a Si dangling bond (backed by three N) near the interface of SiO2 on Si3N4, 2.0 Å into the amorphous Si3N4 from interface 1 by HSE06 hybrid DFT (remark: one site in one model; this method missed its lab check) -> vertical level above valence band of amorphous Si3N4 (charge +1 to 0) 3.02 eV, relaxation energy after the vertical transition (charge +1 to 0) 1.92 eV, vertical level above valence band of amorphous Si3N4 (charge 0 to +1) -0.23 eV, relaxation energy after the vertical transition (charge 0 to +1) 1.34 eV, mass-weighted displacement ΔQ between the charge states (+1/0) 2.5 amu^½ Å